amorphous MoO3 with 4.1 OH per nm² (a model of molybdenum's native oxide) versus amorphous HfO2 with 6.7 OH per nm², initial uptake of tetrakis(dimethylamido)hafnium after the inhibitor trimethoxy(propyl)silane (100 Pa; a layer with a one-molecule gap in each cell wherever it stays), precursor at 10 Pa
functional: transition-state theory on HSE06-D3(BJ)//r2SCAN+rVV10 (no better than guessing on published processes)
remark: r2SCAN+rVV10 missed its lab check on sticking probabilities; first steps on ideal surfaces, not a film's selectivity; one patch of a glass that a learned potential made; the limits are for a further step that takes 1 s or no time; this approach missed its lab check on selectivity; uptake on oxidised Mo is rough
lower-bound estimate of the decadic logarithm of the uptake-rate ratio of oxidised Mo to HfO2 at 150 °C: 4.8
upper limit of the base-10 logarithm of the uptake rate on oxidised molybdenum relative to HfO2 at 150 °C: 11.4